c-In2O3, Zn_In-F_i pair, charge -1, spin 1/2, on the In site with 6 O at a mean 2.18 Å, about C1 symmetry, nucleus: In with 6 O at 2.11 to 2.24 Å, 3.53 Å from the atom with the most spin by hybrid DFT (HSE06) (remark: the isotropic part lacks core polarization) → smallest-magnitude principal component of the indium-115 hyperfine interaction -16.1 MHz, principal ¹¹⁵In hyperfine coupling constant of intermediate magnitude -16.9 MHz, A(¹¹⁵In) principal value (largest in magnitude) -17.6 MHz